1. α-cristobalite SiO2(101) surface with a single-silanol density of 4.9 nm⁻², reaction O-Sn(NMe2)3* + H2O → O-Sn(NMe2)2(OH)* + HNMe2 (co-reactant's ligand exchange; following O-H* + Sn(NMe2)4 → O-Sn(NMe2)3* + HNMe2; the grafted Sn is bonded to one O of the surface), 1.63 nm² cell: ωB97M-V//r2SCAN+rVV10 with a CCSD(T) cluster correction (remark: r2SCAN+rVV10 missed its lab check on barriers; a barrierless path may exist; a lower path may exist) ΔE‡ (from the adsorbed state) 0.40 eV, ΔE_TS with reactants at infinite separation as reference -0.32 eV, reverse activation energy from the adsorbed products 0.36 eV, effective energy barrier including the desorption step (largest climb from any state to any later state) 0.74 eV
2. otherwise hydrogen-covered silicon (001)-(2×1) surface with SB steps in the rebonded configuration, reaction GeCl2(g) → GeCl2* (addition to dangling bonds; the Ge atom bridges the two sites) at the two atoms of the upper terrace's last dimer (bare Si and bare Si), 4.73 nm² cell: RPBE//r2SCAN+rVV10 (remark: r2SCAN+rVV10 missed its lab check on barriers; a lower path may exist) ΔE‡ (from the adsorbed state) 0.12 eV, ΔE_TS with reactants at infinite separation as reference -0.45 eV, reverse barrier 0.69 eV
3. amorphous Si3N4 with 4.3 NH2 and 4.3 NH per 100 Å² of surface, reaction Si(OH)(OtBu)3 → C12H27O4Si* + H* (by O-H scission, opening one of the surface's Si-N bonds; Si(OH)(OtBu)3 = tris(tert-butoxy)(hydroxy)silane), 1.16 nm² cell: HSE06-D3(BJ)//r2SCAN+rVV10 (remark: r2SCAN+rVV10 missed its lab check on barriers; a lower path may exist; crowded by its periodic images; its edge-sharing tetrahedra may be unusually reactive; one patch of a glass that a learned potential made; the slab has a lower form) barrier height measured from the adsorbed state 0.98 eV, ΔE‡ relative to the separated reactants -0.60 eV
4. H-covered Si(001)-2×1, with its top three layers of Ge, reaction H* + H* → H2(g) (recombinative desorption; both atoms leave one Ge atom) with both atoms from the first of two neighbouring top atoms that aren't dimerised (GeH-H and GeH-H), 2.36 nm² cell: ωB97M-V//r2SCAN+rVV10 (remark: r2SCAN+rVV10 missed its lab check on barriers) activation barrier 1.83 eV, reverse activation energy from the adsorbed products 0.62 eV
5. clean (110) surface of molybdenum, reaction C5H7O2* + H2 → Hacac + H* at a full inhibitor layer of acetylacetone (enol) (bound by Hacac → C5H7O2* + ½ H2; 3.3 per nm²), 1.54 nm² cell: rev-vdW-DF2//r2SCAN+rVV10 (remark: r2SCAN+rVV10 missed its lab check on layers' densities and losses) barrier height measured from the adsorbed state 0.78 eV, ΔE‡ relative to the separated reactants 0.72 eV, reaction energy to the adsorbed products, relative to the separated reactants 0.43 eV, overall energy change of reaction from isolated reactants to isolated products 1.06 eV, E_des of the gaseous product 0.63 eV